DFT results

Y2Ir3Al9 (space group Cmcm), elements: Al and Y by r²SCAN → lowest Al–Y antisite pair formation energy 3.86 eV